Calculated properties

formula & case & method & remark & result \\
\hline
additional B atom in a-WN & not ZPE-corrected, mean across cells & DFT-r2SCAN & not checked against measurements; one hop may have a higher saddle; an unconverged hop may be higher; for H in metallic glasses such barriers are mostly above the measured ones; a learned potential made the glass & activation energy of permeation (per atom, from α-rhombohedral B) 2.14 eV \\
an extra S atom in amorphous Ti35Al15N50 & in one cell, at the highest saddle of the easiest endless path, with nearby atoms N 1.69, Ti 2.28, Ti 2.31, Ti 2.40 Å away, without zero-point energy & RPBE on rescaled r2SCAN geometries & not checked against measurements; an unconverged hop may be higher; for H in metallic glasses such barriers are mostly above the measured ones; a learned potential made the glass & activation energy of permeation (per atom, from triplet S2 gas) 2.94 eV \\
an extra H atom in amorphous W2C & mean over cells, without zero-point energy & PBEsol on rescaled r2SCAN geometries & not checked against measurements; for H in metallic glasses such barriers are mostly above the measured ones; a learned potential made the glass & activation energy of permeation (per atom, from H2 gas) 0.66 eV; activation energy of diffusion 0.91 eV \\
an extra S atom in amorphous Ta4N5 & in one cell, at the highest saddle of the easiest endless path, with nearby atoms N 1.60, Ta 2.45, Ta 2.47, Ta 2.66, Ta 2.92, Ta 3.12 Å away, without zero-point energy & RPBE on rescaled r2SCAN geometries & not checked against measurements; for H in metallic glasses such barriers are mostly above the measured ones; a learned potential made the glass & activation energy of permeation (per atom, from triplet S2 gas) 2.88 eV \\
additional O atom in a-Ni$_{60}$Nb$_{40}$ & in one cell, at the highest saddle of the easiest endless path, with nearby atoms Ni 1.96, Nb 2.00, Nb 2.06, Ni 2.10, Nb 2.43 Å away, without zero-point energy & DFT-r2SCAN & not checked against measurements; an unconverged hop may be higher; for H in metallic glasses such barriers are mostly above the measured ones; a learned potential made the glass & activation energy of permeation (per atom, from triplet O2 gas) -1.80 eV; activation energy of diffusion 1.55 eV \\
an extra N atom in amorphous TiN & in one cell, at the highest saddle of the easiest endless path, with nearby atoms N 1.72, Ti 1.92, Ti 2.04, Ti 2.14 Å away, without zero-point energy & PBEsol on rescaled r2SCAN geometries & not checked against measurements; exchange with the host's own atoms wasn't searched, and may be easier; for H in metallic glasses such barriers are mostly above the measured ones; a learned potential made the glass & activation energy of permeation (per atom, from N2 gas) 0.73 eV \\
additional S atom in a-TiSi & in one cell, at the highest saddle of the easiest endless path, with nearby atoms Ti 2.16, Si 2.33, Ti 2.42, Si 2.43, Ti 2.45 Å away, without zero-point energy & PBEsol on rescaled r2SCAN geometries & not checked against measurements; for H in metallic glasses such barriers are mostly above the measured ones; a learned potential made the glass & activation energy of permeation (per atom, from triplet S2 gas) 0.05 eV \\